First-principles data

HSE run on HgB₂SnO₆ (space group R3̄) finished: computed electronic band gap = 3.5 eV
HSE run on SrCoSi (space group P4/nmm) finished: computed electronic band gap = 0.0 eV